DFT results

Task: estimate the r2SCAN result for Cs5Cu4O9 (Immm, no. 71).
Answer: net moment 0.00 μB per atom

Task: estimate the r2SCAN result for KNaBe2F6 (P21).
Answer: net moment 0.00 μB per atom

Q: What does r2SCAN+rVV10 give for Rb3AuTe (P6_3/m, no. 176)?
A: The net moment is 0.00 μB per atom.

Task: estimate the r2SCAN+rVV10 result for HgSe (I4/m).
Answer: net moment 0.00 μB per atom

Task: estimate the r2SCAN result for TiRuOsGe (P4/nmm, no. 129).
Answer: net moment 0.00 μB per atom

Q: What does PBE give for NbWC2 (P-6m2, no. 187)?
A: The net moment is 0.00 μB per atom.

Q: What does PBE give for MgSiF6 (Fm-3m, no. 225)?
A: The net moment is 0.00 μB per atom.

Task: estimate the r2SCAN result for DySI (P2_1/c, no. 14) (remark: 4f moments left out).
Answer: net moment 0.00 μB per atom

Q: What does r2SCAN give for B6S (R-3m, no. 166)?
A: The net moment is 0.00 μB per atom.

Task: estimate the r2SCANh result for Ca3Al2O6 (R-3c, no. 167).
Answer: net moment 0.00 μB per atom

Q: What does r2SCAN+rVV10 give for Zn(OH)F (P3m1, no. 156)?
A: The net moment is 0.00 μB per atom.

Q: What does r2SCAN give for La4PtSi2 (I-42d, no. 122)?
A: The net moment is 0.00 μB per atom.

Q: What does r2SCAN give for LuNiP (P6_3/mmc, no. 194)?
A: The net moment is 0.00 μB per atom.

Task: estimate the PBE result for LiVO(O2)2 (Imm2, no. 44).
Answer: net moment 0.00 μB per atom

Q: What does r2SCAN give for CsInTe2 (I-42d, no. 122)?
A: The net moment is 0.00 μB per atom.

Q: What does r2SCAN+U+rVV10 give for Rb2FeI4 (P-1, no. 2)?
A: The net moment is 0.00 μB per atom.